Sr3Ga2SnGe3O14 (space group No. 150) by DFT-r2SCAN -> binding energy of a hydrogen-like donor 62.6 meV, orbital radius of a hydrogen-like donor 10.6 Å, static permittivity that screens a point charge 11.1
NaPtGa2 (space group No. 62) by DFT-HSE06 -> calculated band gap 0.00 eV
CsScTe2 (space group I4/mcm) by DFT-r2SCAN -> bulk modulus 16 GPa
Hf3Pt (space group Pm-3n), (111) surface by DFT-r2SCAN -> surface energy 1.83 J/m2